First-principles data

Rb2SrCdBi2 (space group Pmc2_1) | r²SCAN+rVV10 | nearest neighbours (Cd–Bi): 3.03 Å | nearest neighbours (Sr–Bi): 3.42 Å | nearest neighbours (Rb–Bi): 3.53 Å
SrCaSi (space group Pnma) | r2SCAN | electrons per atom (filled shells, Si 3p): 4.4 | band centre from the valence band top (filled shells, Si 3p): -0.88 eV
La4PdZn (space group F-43m) | r2SCAN | plasma frequency: 1.29 eV | rms Fermi velocity: 1.47 ×10⁵ m/s | resistivity times mean free path: 47.6 ×10⁻¹⁶ Ω m²
Ag2SnSbSe4 (space group I4/mmm) | r²SCAN+rVV10 | resistivity times mean free path along worst axis: 20.9 ×10⁻¹⁶ Ω m²
ZrRuB4 (space group Cmmm) | r2SCAN | formation energy: -0.66 eV/atom
MgCr2V2S8 (space group Imm2) | r2SCAN | magnetic moment: 0.62 μB/atom
Li2HfPd2 (space group I4/mmm) | r2SCAN | resistivity times mean free path along worst axis: 13.5 ×10⁻¹⁶ Ω m²
LiTcO4·3H2O (space group P6_3mc) | r²SCAN+rVV10 | electron mass (in the ab plane): 32 m_e | electron mass (along c): 12 m_e
La2Y2In (space group R-3m) | r2SCAN | interband ε2 (3 eV): 8.7 | interband ε2 (5 eV): 4.7
ordered Sr0.5Ca0.5MgAu2 (space group R-3m) | r2SCAN | absorption of a small sphere in water (400 to 700 nm): 33 μm²/μm³ | absorption of a small sphere in water (700 to 1350 nm): 5.6 μm²/μm³
InSn5 (space group P-1) | r2SCAN | interband ε2 (0.5 eV): 87 | interband ε2 (0.75 eV): 32 | interband ε2 (1 eV): 26 | interband ε2 (1.25 eV): 34 | interband ε2 (1.5 eV): 49 | interband ε2 (2 eV): 31
Cu9GaAl2 (space group P4/mmm) | r2SCAN | mean Bader charge (Cu): -0.38 e | mean Bader charge (Ga): 0.23 e | mean Bader charge (Al): 1.61 e
Ba10CuZn4W5O30 (space group P-1) | r²SCAN+U | magnetisation: 0.017 T
V2MoSi6 (space group C222) | r2SCAN | elastic constant (C11): 406 GPa | elastic constant (C12): 64.4 GPa | elastic constant (C13): 87.3 GPa | elastic constant (C22): 410 GPa | elastic constant (C23): 93.8 GPa | elastic constant (C33): 470 GPa
Mg2(BO3)F (space group Pnma) | r2SCAN | electron effective mass: 0.48 m_e
YZrPd2 (space group Amm2) | r2SCAN | mean Bader charge (Y): 1.67 e | mean Bader charge (Zr): 1.54 e | mean Bader charge (Pd): -1.60 e
Ac2ScMoO6 (space group P2_1/c) | r²SCAN+U | magnetic moment: 0.00 μB/atom
BaSrGeO4 (space group P2_12_12_1) | r2SCAN | electron effective mass: 0.42 m_e
CeCrSbO6 (space group P-31c) | r²SCAN+U | electrons per atom (filled shells, Ce 5d): 1.3 | band centre from the valence band top (filled shells, Ce 5d): -3.82 eV | electrons per atom (filled shells, Ce 4f): 0.8 | band centre from the valence band top (filled shells, Ce 4f): -2.11 eV | electrons per atom (filled shells, Cr 3d): 4.0 | band centre from the valence band top (filled shells, Cr 3d): -1.99 eV
LaMg2Pd2Ga2 (space group R-3m) | r2SCAN | reflectance (450 nm): 46 % | reflectance (550 nm): 41 % | reflectance (633 nm): 57 % | reflectance (650 nm): 60 %
ordered Hf0.2Ti0.8Ir (space group P4/mmm) | r2SCAN | colour CIELAB (L*): 79 | colour CIELAB (a*): -2 | colour CIELAB (b*): 1 | colour CIELAB (C*): 2
Zr5Pd (space group Cmmm) | r2SCAN | unscreened plasma energy of free electrons: 3.66 eV | least unscreened plasma energy over polarisations: 2.93 eV | lowest plasmon: 16.28 eV | plasmonic quality −ε1/ε2 at 633 nm: 0.42 | sunlight absorbed by an opaque piece: 35 % | daylight through a 10 nm film: 25 %
TlAg6F12 (space group R-3) | r2SCAN | magnetic moment: 0.16 μB/atom
YOF (space group P2_1/c) | r²SCAN shifted to the HSE06 gap | refractive index at 589 nm (perpendicular to the bc plane): 1.70 | refractive index at 589 nm (along c): 1.76 | refractive index at 589 nm (along b): 1.77 [expt.: YOF (orthorhombic): refractive index = 1.76 (at 589 nm)]